[rev-vdW-DF2] the reaction Co(CH3N(CH2)CH2CH2N(CH3)CH3)* → Co* + CH3N(CH2)CH2CH2N(CH3)CH3* on Co/Si-terminated CoSi(100) (remark: DFT didn't follow the whole path): stretched Co-N bond length in the TS geometry (bond breaking) = 3.38 angstrom, imaginary frequency of the transition state (magnitude, rigid slab) = 71 cm⁻¹, net atomic Bader charges summed over the adsorbate in the transition state = 0.04 e, zero-point energy correction to the forward activation energy = -0.04 eV